DFT results

According to PBEsol+DMFT, Hf3Zr3NiSb2 in P-62m has a largest lasting moment of a d shell in the paramagnet of 0.042 μB, a largest instantaneous moment of a d shell of 1.082 μB and a mass enhancement of the quasiparticles of 1.023. According to DFT-PBEsol, MnCo2Al3 in P4/mmm (remark: without LO-TO splitting) has a highest zone-center phonon frequency of 411 cm-1. At the rev-vdW-DF2 level, SrClI in C2/m shows a formation energy of -2.37 eV/atom. According to OFR2, TaHfCN in P3m1 (using the HfMoCN cell parameters) has a density of states within about 0.2 eV of the Fermi level of 0.424 states/eV per atom. According to DFT-PBEsol, In$_5$P$_2$Bi$_2$Sb in C2 (-1.5% equibiaxial strain in (001)) has an energy relative to the unstrained cell of 3.937 meV/atom and a mean in-plane stress, positive in tension of -1.204 GPa. According to OFR2, AlPt$_{12}$Cr$_3$ in P4/mmm has a density of states within about 0.4 eV of the Fermi level of 0.959 states/eV per atom, a spin polarisation near the Fermi level of 48.07 % and a largest spin moment on one atom of 2.867 μB. According to DFT-PBEsol, quaternary Heusler CoFeCrGe in F$\bar{4}$3m (+0.8% equibiaxial strain in (001)) has a density of states within about 0.2 eV of the Fermi level of 0.744 states/eV per atom, a mean Fermi velocity of 1.370 10⁵ m/s, a spin polarisation near the Fermi level of 98.22 %, a largest spin moment on one atom of 1.695 μB, a magnetocrystalline anisotropy (positive for an easy axis) of -0.012 meV/atom and a magnetocrystalline anisotropy per volume (positive for an easy axis) of -0.175 MJ/m³. According to DFT-PBEsol, Sn$_4$CdZnO$_6$ in Pm (at 5 GPa) has a volume of 14.6 Å³/atom. At the DFT-PBEsol level, ZnCd$_3$Mg$_2$S$_6$ in P2/m (-2% uniaxial strain parallel to [001]) shows an energy relative to the unstrained cell of 2.500 meV/atom and a uniaxial stress, positive in tension of -2.029 GPa. At the DFT (r2SCAN) level, TaZr$_3$C$_2$N$_2$ in R$\bar{3}$m shows a density of states within about 0.2 eV of the Fermi level of 0.289 states/eV per atom. According to PET-OMat-S (machine-learned potential), Ni$_9$Co$_2$Mn in P4/mmm has a shear modulus (Hill average) of 92.26 GPa, a Young's modulus (Hill average) of 237.2 GPa, an elastic constant C11 of 258.3 GPa, an elastic constant C12 of 147.1 GPa, an elastic constant C13 of 147.5 GPa and an elastic constant C33 of 257.3 GPa. According to hybrid DFT (HSE06), NiTaTe$_5$ in Cmcm has a calculated band gap of 0.00 eV. At the hybrid DFT (HSE06) level, Rb$_2$KCs$_3$O$_6$ in Imm2 (-1.2% equibiaxial strain in (001)) shows a calculated band gap of 3.22 eV. At the LAK level, Co$_7$Fe in Pmmm shows a net magnetic moment of 1.95 μB/atom. At the HSE06+D3 level, C$_{13}$H$_{10}$N$_4$O$_5$ in C2 ((010) plane strained biaxially by +3%, remaining dimensions unchanged) shows a calculated band gap of 3.04 eV. At the DFT (r2SCAN) level, GaCuAu$_2$ in P4/mmm shows a volume of 15.5 Å³/atom.